At the DFT-PBEsol level, a sheet of GeCrTe3 shows an ionization potential of 4.9 eV.
At the PET-MAD-S 1.6 (machine-learned potential) level, neutral C_i in hexagonal tantalum monocarbide (#186) (36-atom supercell, Ta-rich conditions) shows a formation energy of 2.3 eV.
According to PET-OMat-S+D3(BJ) (machine-learned potential), Ge substituting for Bi in Na3Bi (Fm-3m) (1 in 8) has a substitutional energy of 1.5 eV.
According to DFT-PBE, PbCl2-type calcium difluoride has a theoretical widest DOS gap near the Fermi level E_F of 7.441 eV and a theoretical gap between the highest occupied and lowest unoccupied levels of 7.441 eV. Measurements on CaF2 (Fm-3m) find a band gap of 12.5 eV.
At the r²SCAN+rVV10 level, Sb_Te in hexagonal NbWSe2Te2 (#187) (dopant: Sb, 12.5%) shows a D(E) averaged from about 0.4 eV below to about 0.4 eV above E_F of 0.382 states/eV per atom.
According to optB88-vdW, GaAl3 (Cmmm) has a D(E) averaged from about 0.4 eV below to about 0.4 eV above E_F of 0.392 states/eV per atom.
At the PBE+D3(BJ) level, neutral Va_S (site 2 of 6) in trigonal ordered W0.5Mo0.5S1.5Se0.5 (#156) (36-atom cell, μ_i = μ_i(pure element)) shows a formation energy of 3.5 eV.
At the DFT-PBEsol level, Te_Sb (site 2 of 5) in monoclinic In2Ga4PSb5 (#6) (substituted fraction x = 1/10) (remark: doubtful: it includes the strain energy of another functional's geometry) shows a substitutional energy of 0.0 eV.
At the DFT (LDA) level, neutral Va_O (site 3 of 3) in orthorhombic silicon dioxide (#20) (36-atom supercell) shows a theoretical widest DOS gap near the Fermi level E_F of 5.260 eV and a theoretical gap between the highest occupied and lowest unoccupied levels of 5.260 eV. As measured, undoped SiO2 (phase not stated) has a band gap of 9.0 eV (300 K).
According to DFT (LDA), rhombohedral cobalt monoaluminide (#166) has a D(E) averaged from about 0.2 eV below to about 0.2 eV above E_F of 1.031 states/eV per atom, a mean Fermi speed of 3.210 10⁵ m/s, a near-E_F spin polarization of -12.02 % and a maximum spin magnetic moment on a single atom of 0.471 μB.
According to PBE+D3(BJ), a sheet of beta-InSe (P63/mmc) (2 layers) has an ionization potential of 5.7 eV.
At the DFT-HSE06 level, rhombohedral ordered Mg0.8Cd0.2O (#166) shows a theoretical energy band gap of 3.9 eV.
At the DFT (LDA) level, the (100) surface of IrCoGeSi (P21) (9.3 Å film) shows an electron work function of 4.7 eV.
At the DFT-PBEsol level, monoclinic nickel diarsenide(0 0 1) surface (#15) (13.1 Å thick layer) shows a theoretical energy band gap of 0.0 eV. When bulk NiAs2 (β, rammelsbergite, marcasite type, Pnnm) is measured, the band gap is 0.05 eV (ceramic, approximate thermal gap from 400-500 K data, sintered sample, resistivity versus temperature).
At the vdW-DF-cx+U level, tetragonal K2MgCrF6 (#139) shows a magnetic moment per atom of 0.4 μB per atom.
At the HSE06@PBE level, B_C in orthorhombic LiC (#71) (substituted fraction x = 1/16) shows a theoretical gap between the highest occupied and lowest unoccupied levels of 2.026 eV, a total magnetization of the cell of 1 μB and a maximum spin magnetic moment on a single atom of 0.136 μB.
According to revPBE, face-centered cubic cobalt metal(1 1 1) surface (12.2 Å thick layer) (remark: doubtful: it includes the strain energy of another functional's geometry) has an E_surf of 1.9 J/m^2. Experimentally, Co (Fm-3m) has a mean surface energy of 1.95 J/m² (solid at melting point).
At the DFT-PBEsol level, the (010) surface of TaNbAsP (Imm2) (5.1 Å film) shows a D(E) averaged from about 0.2 eV below to about 0.2 eV above E_F of 1.057 states/eV per atom.
According to DFT-PBE, monoclinic ordered AsSbS1.5Te1.5(0 1 0) surface (#12) (6.0 Å thick layer) has an average distance from each atom to its closest neighbor of 2.511 Å, a slab thickness d between the centres of the outermost atoms of 4.354 Å and a shortest interatomic distance of 2.137 Å.
According to DFT (LDA), orthorhombic cadmium orthostannate(0 1 0) surface (#55) (5.0 Å thick layer) has a conduction band minimum below the vacuum level of 5.1 eV.
At the DFT (LDA) level, B2 CoFe (#221) shows a D(E) averaged from about 0.2 eV below to about 0.2 eV above E_F of 0.846 states/eV per atom, a mean Fermi speed of 3.022 10⁵ m/s, a near-E_F spin polarization of -66.07 % and a maximum spin magnetic moment on a single atom of 2.677 μB. In experiments on it, the ordered moment is 2.9 μB (for Fe, ordered alloy, neutron diffraction and magnetometer).
At the DFT-r2SCAN level, pyrite-type iridium dioxide(1 1 0) surface (5.2 Å thick layer) (remark: doubtful: the cells may differ in a second way, such as a distortion that only some of them made, so their differences needn't come from the stated change) shows a D(E) averaged from about 0.2 eV below to about 0.2 eV above E_F of 0.323 states/eV per atom.
At the DFT-HSE06 level, orthorhombic ordered Zn0.25Cd0.75Te0.5Se0.5 (#42) (remark: doubtful: it includes the strain energy of another functional's geometry) shows a ΔH_mix relative to Cd2TeSe (P-4m2) and Zn2TeSe (P-4m2) of 4.355 meV/atom.
According to PBE+SOC, cubic HfIr3(1 1 1) surface (#221) (9.1 Å thick layer) has an electron work function of 4.7 eV.
According to HSE03, Cs2MgAsI (Cc) has a theoretical energy band gap of 1.8 eV.
According to rVV10, a sheet of monoclinic ordered ThSe0.5S2.5 (#6) (1 monolayer) (remark: doubtful) has an ionization potential of 6.3 eV.
According to MACE-MPA-0 (machine-learned potential), a neutral Te interstitial in MgTe (Cmc21) (under +1.5% of biaxial strain in the (10-10) plane, 32-atom cell, Mg-rich) has a formation energy of 3.1 eV.
According to DFT-PBEsol, rhombohedral Mg4AlSb (#166) has a D(E) averaged from about 0.2 eV below to about 0.2 eV above E_F of 0.239 states/eV per atom.
At the DFT-PBEsol level, monoclinic HfWN2O2 (#7) shows a formation energy of -1.9 eV per atom.
According to PET-OMat-S (machine-learned potential), tetragonal chromium disulfide(1 1 0) surface (#122) (5.4 Å thick layer) has an E_surf of -0.1 J/m^2.
At the DFT-PBE level, orthorhombic Ru2Pt (#71) shows a formation energy of 0.0 eV per atom.
According to DFT-PBE, calcia(1 1 0) surface (8.6 Å thick layer) has a conduction band minimum below the vacuum level of 1.6 eV. Measurements on CaO (Fm-3m) find an electron affinity of 0.8 eV (approximate).